Q: What does PBE0-D3(BJ)//ωB97X-D3(BJ) give for the electron-attachment-induced fragmentation of vapor-phase Te(CF₃)Cl into Te(CF₃)⁻ and neutral Cl (remark: not checked against measurements)?
A: The reaction threshold energy from thermochemistry at 0 K is 0.04 eV.

Task: estimate the ωB97M-V//ωB97X-D3(BJ) result for the gas-phase ion-pair formation e⁻ + HfCp2Me → HfCp2⁺ + CH3⁻ + e⁻ (remark: not checked against measurements).
Answer: reaction threshold energy from thermochemistry at 0 K 8.48 eV

Task: estimate the r²SCAN-D4//ωB97X-D3(BJ) result for TeCl₂⁺ formation from gas-phase TeCl₃ (e⁻ + TeCl₃ → TeCl₂⁺ + Cl + 2e⁻) (remark: not checked against measurements).
Answer: reaction threshold energy from thermochemistry at 0 K 10.56 eV

Q: What does PBE0-D3(BJ)//ωB97X-D3(BJ) give for the gas-phase dissociative ionization e⁻ + ZrCl3(NH2) → ZrCl2(NH2) + Cl⁺ + 2 e⁻ (remark: not checked against measurements)?
A: The reaction threshold energy from thermochemistry at 0 K is 17.90 eV.

Q: What does ωB97M-V//ωB97X-D3(BJ) give for the gas-phase dissociative electron attachment e⁻ + Mo(EtCp)H2 → MoH2⁻ + EtCp (remark: not checked against measurements)?
A: The reaction threshold energy from thermochemistry at 0 K is 2.48 eV.

Q: What does CCSD(T)//ωB97X-D3(BJ) give for NbF₂⁺ formation from gas-phase NbOF₂ (e⁻ + NbOF₂ → NbF₂⁺ + O + 2e⁻) (remark: not checked against measurements; some of this molecule's thresholds have a large triples correction)?
A: The reaction threshold energy from thermochemistry at 0 K is 15.49 eV.

Q: What does r²SCAN-D4//ωB97X-D3(BJ) give for the gas-phase dissociative ionization e⁻ + Ta(NtBu)Br2 → Ta(NtBu)Br + Br⁺ + 2 e⁻ (remark: not checked against measurements; a ground state's spin is unsure)?
A: The reaction threshold energy from thermochemistry at 0 K is 16.60 eV.

Q: What does ωB97M-V//ωB97X-D3(BJ) give for the gas-phase dissociative ionization e⁻ + AgCl(CNMe) → AgCl + CNMe⁺ + 2 e⁻ (CNMe: methyl isocyanide) (remark: not checked against measurements)?
A: The reaction threshold energy from thermochemistry at 0 K is 12.97 eV.

Q: What does ωB97M-V//ωB97X-D3(BJ) give for the EI fragmentation pathway BN + e⁻ → N⁺ + B + 2e⁻ (gas phase) (parent molecule: boron mononitride) (remark: not checked against measurements)?
A: The reaction threshold energy from thermochemistry at 0 K is 19.09 eV.

Q: What does B2GP-PLYP-D3(BJ)//ωB97X-D3(BJ) give for the gas-phase dissociative electron attachment e⁻ + Pd(allyl)F → Pd(allyl) + F⁻ (remark: not checked against measurements)?
A: The reaction threshold energy from thermochemistry at 0 K is 1.16 eV.

Task: estimate the r²SCAN-D4//ωB97X-D3(BJ) result for the gas-phase dissociative electron attachment e⁻ + YEtCl2 → YEtCl + Cl⁻ (remark: not checked against measurements).
Answer: reaction threshold energy from thermochemistry at 0 K 1.96 eV

Task: estimate the CCSD(T)//ωB97X-D3(BJ) result for the gas-phase DEA reaction SiH₂F + e⁻ → SiH₂ + F⁻ (remark: not checked against measurements).
Answer: reaction threshold energy from thermochemistry at 0 K 2.02 eV

Task: estimate the B2GP-PLYP-D3(BJ)//ωB97X-D3(BJ) result for the gas-phase ion-pair formation e⁻ + PdCp(OH) → Pd(OH)⁻ + Cp⁺ + e⁻ (remark: not checked against measurements; a ground state's spin is unsure).
Answer: reaction threshold energy from thermochemistry at 0 K 9.03 eV

Q: What does PBE0-D3(BJ)//ωB97X-D3(BJ) give for the gas-phase ion-pair formation e⁻ + Ga(NCO)2 → Ga(NCO)⁺ + NCO⁻ + e⁻ (remark: not checked against measurements)?
A: The reaction threshold energy from thermochemistry at 0 K is 8.41 eV.

Task: estimate the r²SCAN-D4//ωB97X-D3(BJ) result for the gas-phase ion-pair formation e⁻ + InCl2(StBu) → InCl2⁻ + StBu⁺ (rearranged) + e⁻ (remark: not checked against measurements).
Answer: reaction threshold energy from thermochemistry at 0 K 5.82 eV

Task: estimate the r²SCAN-D4//ωB97X-D3(BJ) result for the electron-attachment-induced fragmentation of vapor-phase (SiF₃)₂O into SiF₃OSiF₂⁻ and neutral F (parent molecule: hexafluorodisiloxane) (remark: not checked against measurements).
Answer: reaction threshold energy from thermochemistry at 0 K 4.37 eV

Task: estimate the r²SCAN-D4//ωB97X-D3(BJ) result for the gas-phase dissociative ionization e⁻ + WPhCl5 → WPhCl4 + Cl⁺ + 2 e⁻ (remark: not checked against measurements).
Answer: reaction threshold energy from thermochemistry at 0 K 15.13 eV

Q: What does r²SCAN-D4//ωB97X-D3(BJ) give for the gas-phase dissociative ionization e⁻ + MoCl(NCMe) → MoCl + MeCN⁺ + 2 e⁻ (NCMe: acetonitrile) (remark: not checked against measurements; a ground state's spin is unsure)?
A: The reaction threshold energy from thermochemistry at 0 K is 13.20 eV.

Q: What does B2GP-PLYP-D3(BJ)//ωB97X-D3(BJ) give for the gas-phase dissociative electron attachment e⁻ + Ge(SMe)4 → Ge(SMe)3 + SMe⁻ (remark: not checked against measurements)?
A: The reaction threshold energy from thermochemistry at 0 K is 1.41 eV.

Q: What does PBE0-D3(BJ)//ωB97X-D3(BJ) give for the gas-phase dissociative ionization e⁻ + SiMeCl → SiMe + Cl⁺ + 2 e⁻ (remark: not checked against measurements)?
A: The reaction threshold energy from thermochemistry at 0 K is 17.46 eV.

Task: estimate the r²SCAN-D4//ωB97X-D3(BJ) result for the fragmentation of an isolated MoO₂Cl(NH₂) molecule into MoO₂Cl⁻ and NH₂ upon electron attachment (remark: not checked against measurements; a ground state's spin is unsure).
Answer: reaction threshold energy from thermochemistry at 0 K 1.60 eV

Q: What does PBE0-D3(BJ)//ωB97X-D3(BJ) give for the gas-phase dissociative ionization e⁻ + Rh(CO)(NH3) → Rh(CO)⁺ + NH3 + 2 e⁻ (remark: not checked against measurements)?
A: The reaction threshold energy from thermochemistry at 0 K is 9.14 eV.

Q: What does r²SCAN-D4//ωB97X-D3(BJ) give for the gas-phase ion-pair formation e⁻ + InPhCl2 → InCl2⁻ + Ph⁺ + e⁻ (remark: not checked against measurements)?
A: The reaction threshold energy from thermochemistry at 0 K is 7.84 eV.

Task: estimate the PBE0-D3(BJ)//ωB97X-D3(BJ) result for the gas-phase dissociative electron attachment e⁻ + InMe(SH) → InMe⁻ + SH (remark: not checked against measurements).
Answer: reaction threshold energy from thermochemistry at 0 K 1.69 eV

Task: estimate the PBE0-D3(BJ)//ωB97X-D3(BJ) result for the gas-phase dissociative electron attachment e⁻ + MeN=CH2 → CH2NCH2⁻ + H (parent molecule: N-methylmethanimine) (remark: not checked against measurements).
Answer: reaction threshold energy from thermochemistry at 0 K 3.00 eV

Q: What does PBE0-D3(BJ)//ωB97X-D3(BJ) give for the gas-phase ion-pair formation e⁻ + CHF2CF2CHF2 → CHF2CFCHF2⁺ + F⁻ + e⁻ (parent molecule: 1,1,2,2,3,3-hexafluoropropane) (remark: not checked against measurements)?
A: The reaction threshold energy from thermochemistry at 0 K is 11.05 eV.

Q: What does CCSD(T)//ωB97X-D3(BJ) give for SbO₂⁺ formation from gas-phase SbO₂F (e⁻ + SbO₂F → SbO₂⁺ + F + 2e⁻) (remark: not checked against measurements; a ground state's spin is unsure)?
A: The reaction threshold energy from thermochemistry at 0 K is 14.14 eV.

Task: estimate the B2GP-PLYP-D3(BJ)//ωB97X-D3(BJ) result for the Y(SiH₃)₂⁺ + SiH₃⁻ channel in the electron-impact ion-pair dissociation of gas-phase Y(SiH₃)₃ (remark: not checked against measurements; a ground state's spin is unsure).
Answer: reaction threshold energy from thermochemistry at 0 K 7.28 eV

Task: estimate the PBE0-D3(BJ)//ωB97X-D3(BJ) result for the gas-phase dissociative electron attachment e⁻ + Si(NMe2)2(OEt) → Si(NMe2)(OEt) + NMe2⁻ (remark: not checked against measurements).
Answer: reaction threshold energy from thermochemistry at 0 K 1.51 eV

Q: What does B2GP-PLYP-D3(BJ)//ωB97X-D3(BJ) give for the gas-phase dissociative electron attachment e⁻ + MoCl3(OtBu) → MoCl2(OtBu)⁻ + Cl (remark: not checked against measurements)?
A: The reaction threshold energy from thermochemistry at 0 K is 1.98 eV.

Task: estimate the CCSD(T)//ωB97X-D3(BJ) result for the gas-phase dissociative ionization e⁻ + Hmmp → (CH3)2COH⁺ + CH2OMe + 2 e⁻ (parent molecule: 1-methoxy-2-methyl-2-propanol).
Answer: reaction threshold energy from thermochemistry at 0 K 9.79 eV

Q: What does B2GP-PLYP-D3(BJ)//ωB97X-D3(BJ) give for the gas-phase ion-pair formation e⁻ + MnCp(OH) → Mn(OH)⁺ + Cp⁻ + e⁻ (remark: not checked against measurements)?
A: The reaction threshold energy from thermochemistry at 0 K is 8.91 eV.